Calculated properties

1. AlGa3In2P4Sb2 (Cm): SOGGA energy of mixing from In5AlP4Sb2 and Ga5AlP4Sb2 in the Cm structure 8.883 meV/atom